Computed values

[rev-vdW-DF2//r2SCAN+rVV10] OH-terminated amorphous Al2O3 (7.2 OH nm⁻²), reaction O-H* + Mo(PhEt)2 → O-Mo(PhEt)(PhEt·H)* (Mo(PhEt)2 = bis(ethylbenzene)molybdenum) at a full inhibitor layer of acetylacetone (enol) (bound by Hacac + OH* → C5H7O2* + H2O; 3.6 per nm²), in-plane cell area 1.11 nm² (remark: not checked against measurements; a higher saddle may lie on the way; one patch of a glass that a learned potential made; the slab has a lower form): ETS relative to the separated reactants = 4.10 eV, ETS(inhibited) − ETS(uninhibited), each at its best site = 3.64 eV